{"formula": "EuB2O3F2", "sg": "P31m", "case": "gap: HSE06, wavelength: 589, thickness: 500", "xc": "r2SCAN with independent particles and HSE06's gap, where absorption reaches 1 per μm", "E(α = 1 μm⁻¹) [eV]": 5.21}
{"formula": "CaCo₄O₈", "sg": "#12", "xc": "r2SCAN+U", "mass density [g/cm^3]": 4.49, "formation energy with respect to competing phases [meV atom⁻¹]": 36}
{"formula": "TlAgTe", "sg": "#166", "xc": "r2SCAN+rVV10", "mass density [g/cm^3]": 8.27, "formation energy with respect to competing phases [meV atom⁻¹]": 74, "cohesion energy [eV atom⁻¹]": 2.84}
{"formula": "Rh₈Pd₅Te₅", "sg": "#87", "xc": "DFT-r2SCAN", "E_form [eV atom⁻¹]": -0.17}
{"formula": "scheelite-type AgReO₄", "xc": "DFT-PBE", "mass density [g/cm^3]": 6.58, "formation energy with respect to competing phases [meV atom⁻¹]": -94, "cohesion energy [eV atom⁻¹]": 5.10, "expt.": "density 7.05 g/cm³ (298 K)"}
{"formula": "MnFeIn₂O₆", "sg": "#187", "xc": "r2SCAN+U", "calculated smallest valence-to-conduction band separation at the same k-point [eV]": 1.02}
{"formula": "Ba₂HgO₂I₂", "sg": "#12", "xc": "DFT (LDA)", "net magnetic moment μ [μB per atom]": 0.00}
{"formula": "rock-salt SiC", "case": "ISPIN = 1", "xc": "DFT-r2SCAN", "E_form [eV atom⁻¹]": 0.53, "expt.": "SiC (β, cubic, F-43m): formation enthalpy -65.3 kJ/mol (298 K)"}
{"formula": "Cd₃SbI₃", "sg": "#38", "xc": "r2SCAN+rVV10", "net magnetic moment μ [μB per atom]": 0.00}
{"formula": "Sr₂PI₂", "sg": "#12", "xc": "r2SCAN+rVV10", "E_form [eV atom⁻¹]": -1.67}
{"formula": "Na₂Mg₃Pb₂", "sg": "#72", "xc": "DFT-r2SCAN", "mass density [g/cm^3]": 4.83, "formation energy with respect to competing phases [meV atom⁻¹]": 31, "cohesion energy [eV atom⁻¹]": 2.03, "DOS(EF) [per eV per atom]": 0.19}
{"formula": "TiWP", "sg": "#62", "xc": "DFT-PBEsol", "remark": "metallic, and in good metals electrons carry most of the heat", "average sound velocity vm [km s⁻¹]": 3.50, "maximum sound velocity over all directions [km s⁻¹]": 6.40, "lowest elastic wave velocity along any direction [km s⁻¹]": 2.51, "polycrystalline acoustic impedance [MRayl]": 61.1, "minimum lattice thermal conductivity at 300 K (Cahill model) [W/mK]": 1.01}
{"formula": "Tl₃Ag₅Se₄", "sg": "#6", "case": "ISPIN = 1", "xc": "DFT-PBE", "volume per atom [Å^3/atom]": 27.1}
{"formula": "Ba₂IrH₅", "sg": "#9", "xc": "DFT-HSE06", "calculated smallest valence-to-conduction band separation at the same k-point [eV]": 1.11}
{"formula": "Li₄LaNi₂N₃", "sg": "#166", "xc": "the learned potential PET-OMATPES, at its own relaxed structure and not DFT's", "volume V after geometry optimisation with a machine-learned force field [Å^3/atom]": 12.26, "MLIP formation energy (MLIP-relaxed structures) [eV atom⁻¹]": -0.607, "energy relative to competing phases from a machine-learning potential at its own optimized geometries [meV atom⁻¹]": 38}
{"formula": "ScNi2Si2", "sg": "I4/mmm", "xc": "DFT-r2SCAN", "net magnetic moment μ [μB per atom]": 0.00}
{"formula": "FeCrO4(OH)", "sg": "P-1", "xc": "DFT-r2SCAN", "largest site-resolved magnetic moment [μ_B]": 3.81, "saturation magnetisation μ_0M_s [T]": 0.00, "min(E_non-FM) − EFM [meV per magnetic atom]": -151}
{"formula": "LuHfO₃F", "sg": "#2", "xc": "DFT-HSE06", "net magnetic moment μ [μB per atom]": 0.00}
{"formula": "Zr2Cu6P5", "sg": "R-3m", "xc": "DFT-r2SCAN", "net magnetic moment μ [μB per atom]": 0.00}
{"formula": "antiperovskite Ca₃SbN", "xc": "DFT-r2SCAN", "shear modulus G [GPa]": 54.1, "elastic modulus [GPa]": 126}
{"formula": "KAuO2", "sg": "Immm", "xc": "r2SCAN+rVV10", "shear modulus G [GPa]": 16.2, "elastic modulus [GPa]": 42.7}
{"formula": "Mn₅As₂Se₂", "sg": "#115", "xc": "DFT-r2SCAN", "remark": "the magnetic order is undecided", "largest site-resolved magnetic moment [μ_B]": 4.26, "saturation magnetisation μ_0M_s [T]": 0.00, "min(E_non-FM) − EFM [meV per magnetic atom]": -411.8}
{"formula": "Cd₃SiO₅", "sg": "#129", "xc": "DFT-r2SCAN", "net magnetic moment μ [μB per atom]": 0.00}
{"formula": "Cs₃AgCl₄", "sg": "#5", "xc": "r2SCAN+rVV10", "net magnetic moment μ [μB per atom]": 0.00}
{"formula": "RbAuTe", "sg": "#194", "xc": "r2SCAN+rVV10", "calculated bandgap [eV]": 0.00}
{"formula": "Li₃CuS₂", "sg": "#156", "xc": "DFT-r2SCAN", "volume per atom [Å^3/atom]": 16.4}
{"formula": "CsLiHfSe2S", "sg": "Cmcm", "xc": "DFT-r2SCAN", "incompressibility [GPa]": 35}
{"formula": "Cs₂PtC₂", "sg": "#164", "xc": "DFT-HSE06", "calculated smallest valence-to-conduction band separation at the same k-point [eV]": 2.00}
{"formula": "Na2PdPb", "sg": "F-43m", "xc": "DFT-PBE", "volume per atom [Å^3/atom]": 22.1}
{"formula": "Co₄B₆O₁₃", "sg": "#217", "xc": "r2SCAN+U", "max. AM spin splitting [eV]": 0.25, "avg. altermagnetic splitting ΔE_avg [eV]": 0.041, "energy by which the lowest altermagnetic ordering is favored over its best non-AM competitor [meV per magnetic atom]": 0.0}
{"formula": "ScInS2", "sg": "R-3m", "xc": "DFT-r2SCAN", "E_form [eV atom⁻¹]": -1.50}
{"formula": "NbMoB", "sg": "#69", "xc": "DFT-PBE", "E_form [eV atom⁻¹]": -0.41}